At the HSE06 on r²SCAN geometries level, an O atom (bonded to 2 In and 1 Zn; 3.03 Å from the defect) at interstitial H (charge -1; as a hydroxyl; nearest metals Zn at 2.4 Å, In at 2.5 Å, Zn at 2.6 Å, In at 2.7 Å and Zn at 2.7 Å) in non-crystalline In-Zn oxide of metal composition In:Zn = 1:2 (remark: such values missed their lab check; a learned potential made the glass; it may ionize in a larger cell; metals trap two of the electrons, and in HSE06 such forms are almost never as stable as charge +1) shows a ¹⁷O C_Q of 2.78 MHz.
At the LAK on r²SCAN geometries level, an O atom (bonded to 4 In; 3.66 Å from the defect) at interstitial H (charge -1; as a hydroxyl; nearest metals Ga at 2.5 Å, In at 2.7 Å, In at 2.8 Å, In at 3.0 Å and In at 3.1 Å) in non-crystalline In-Ga oxide of metal composition In:Ga = 2:1 (remark: such values missed their lab check; a learned potential made the glass; it may ionize in a larger cell; metals trap two of the electrons, and in HSE06 such forms are almost never as stable as charge +1; includes a lasting rearrangement of the glass) shows a ¹⁷O C_Q of 1.65 MHz.